First-principles data

According to r2SCAN-D4//ωB97X-D3(BJ), the gas-phase dissociative electron attachment e⁻ + TaCl3(OEt) → TaCl3⁻ + OEt (remark: not checked against measurements; a ground state's spin is unsure; a structure keeps a stray imaginary mode) has a reaction threshold energy from thermochemistry at 0 K of 3.16 eV.
At the r2SCAN+rVV10 level, the reaction O-H* + HfCpCl3 → O-Hf(C5H5)Cl2* + HCl (HfCpCl3 = trichloro(cyclopentadienyl)hafnium) at a full inhibitor layer of (dimethylamino)trimethylsilane (bound by SiMe3(NMe2) + H* → SiC3H9* + C2H7N; 2.8 per nm²), less one molecule per cell, on amorphous SiO$_{2}$ surface with an OH density of 4.1 nm⁻² (1.45 nm² cell) (remark: one patch of a glass that a learned potential made; the slab has a lower form) shows a Bader net atomic charge of the reacting O at the saddle point of -1.50 e, a Bader net atomic charge of the reacting H at the saddle point of 0.48 e, a Bader net atomic charge of the reacting Hf at the saddle point of 2.41 e and a Bader net atomic charge of the reacting Cl at the saddle point of -0.50 e.
At the r2SCAN-D4//ωB97X-D3(BJ) level, gaseous Hf(NH2)⁺ (singlet, cation of: amidohafnium) shows a singlet–triplet electronic energy gap (E$_{T}$ − E$_{S}$) of 0.18 eV.
According to r2SCAN, amorphous InGaZnO4 of low density (5.24 g/cm³) (remark: a learned potential made the glass) has a Ga coordination number distribution, CN = 4 of 89 % and a Ga coordination number distribution, CN = 5 of 11 %.